Simulation summary

* In₂PAs (P4̄m2, No. 115): CHGNet 0.3.0 (machine-learned potential) atomic volume 28.0 Å³/atom
* CrTiNbN₃ (P3̄m1, No. 164), uniaxial [0001] strain of +1.2%: PET-OMat-S (machine-learned potential) atomic volume 9.8 Å³/atom
* Ga₃PAs₂ (P6₃mc, No. 186), +1.6% (101̄0) biaxial strain, out-of-plane dimension fixed: LAK directionally averaged hole effective mass (harmonic mean) 0.204 m0
* InScO₂ (P6₃/mmc, No. 194): PBEsol (remark: doubtful: the k-mesh, or the interpolation on it, may be too coarse) lowest zone-center optical phonon frequency (negative if imaginary) -116.2 cm-1
* Ag₂HfWS₆ (R3, No. 146): PBE atomic volume 20.6 Å³/atom
* Zr₂GeSiO₈ (P4̄m2, No. 115): LDA (remark: doubtful) directionally averaged hole effective mass (harmonic mean) 2.857 m0
* InGa₃TeSe₃ (P3m1, No. 156): MACE-MPA-0+D3(BJ) (machine-learned potential) elastic stiffness constant C44 11.93 GPa
* Ru (P6₃/mmc, No. 194): PBE (remark: doubtful) electronic density of states near the Fermi level (within about 0.2 eV) 1.088 states/eV per atom
* Cd7Sn (P4/mmm), +4.5% shear strain between [001] and [100]: LDA electronic density of states near the Fermi level (within about 0.2 eV) 0.324 states/eV per atom, shear component of the stress tensor -0.148 GPa
* Ba₂VGaO₅ (Ima2, No. 46): r2SCAN largest local magnetic moment (spin contribution) 1.820 μB
* Cu₂MnN₂ (P3̄m1, No. 164): SevenNet-l3i5 (machine-learned potential) (remark: doubtful: it relaxed to a cell whose proportions differ from the given one's by over 8%) elastic stiffness constant C44 6.45 GPa, Poisson's ratio νH in the Hill approximation 0.457
* Hf₂TaS₃Se₃ (P3m1, No. 156), -1.2% (0001) biaxial strain: PBEsol electronic density of states near the Fermi level (within about 0.2 eV) 0.284 states/eV per atom
* Mn2CuSSe2 (P3m1): PBEsol net magnetization 1.39 Bohr magnetons per atom
* Mn₃Pd (Pm3̄m, No. 221): SevenNet-l3i5 (machine-learned potential) (remark: not the ground state) polycrystalline shear modulus in the Voigt-Reuss-Hill approximation 64.84 GPa, E_VRH 181.6 GPa, elastic stiffness constant C11 361.9 GPa, elastic stiffness constant C12 272.9 GPa, elastic stiffness constant C44 83.50 GPa, Poisson's ratio νH in the Hill approximation 0.400
* Pb₃Sn₂Se₂Te₃ (I4mm, No. 107): r2SCAN (remark: doubtful: it includes the strain energy of another functional's geometry) heat of formation -0.45 eV per atom
* Sc₃InN₄ (C2/m, No. 12), +1.6% (100) biaxial strain, out-of-plane dimension fixed: PBE average electron effective mass 0.48 m0
* In3PSb2 (I-4m2), +0.5% biaxial strain in the (001) plane: PBE+D3(BJ) (remark: without LO-TO splitting) highest optical phonon frequency at Γ 269 cm-1
* InNbS2Se2 (Pm), +0.75% uniaxial strain along [001]: rev-vdW-DF2 electronic density of states near the Fermi level (within about 0.2 eV) 0.193 states/eV per atom, energy relative to the unstrained structure 0.151 meV/atom, uniaxial stress σ (positive in tension) 0.409 GPa
* Mn₃IrAl₃Sn (P6̄m2, No. 187): MACE-MPA-0 (machine-learned potential) lowest zone-center optical phonon frequency (negative if imaginary) 21.72 cm-1
* TiRuIr₂O₈ (Cmm2, No. 35), uniaxial [010] strain of +0.8%: PBE longest O bond length in the first coordination shell 2.047 angstrom, average Poisson strain -0.147 %
* AgCu₇O₄ (P2/m, No. 10), +0.75% (010) biaxial strain: PBEsol lattice parameter a 4.326 angstrom, lattice constant b 5.655 angstrom, lattice parameter c 6.536 angstrom, density 6.489 g/cm³, mean nearest-neighbour (NN) spacing 1.859 angstrom, shortest Cu–neighbor distance in the first coordination shell 1.827 angstrom
* ZrSe₂ (Fm3̄m, No. 225): PBE+D3(BJ) average Fermi velocity 3.219 10⁵ m/s, energy per atom referenced to the P42/nmc structure 56.37 meV/atom
* InNbC₂ (P6₃mc, No. 186): PBEsol (remark: without LO-TO splitting) highest optical phonon frequency at Γ 834 cm-1
* YTe (Fm3̄m, No. 225), in the unit cell of LaTe: LAK (remark: without LO-TO splitting) highest optical phonon frequency at Γ 97 cm-1